ordered CaTe0.75S0.25 (Pm-3m, No. 221) by PET-OMAD-S (machine-learned potential) → mixing energy relative to CaS and CaTe in the Fm-3m structure 76.25 meV per atom